SrAgZnSi2 (I-4m2, no. 119) by SevenNet-l3i5 (machine-learned potential) => elastic constant C44 29.90 GPa, Poisson's ratio (Hill average) 0.326, longitudinal speed of sound in a polycrystal 4.330 km/s, transverse speed of sound in a polycrystal 2.199 km/s, elastic Debye temperature 271.0 K